DFT results

| Crystal | Symmetry | System | Method | Remark | Electron band mass [m_0] |
|---|---|---|---|---|---|
| F<sub>6</sub>InSb | C2/m, monoclinic | uniaxial [100] strain of +3% | DFT (PBEsol) | doubtful | 0.53 |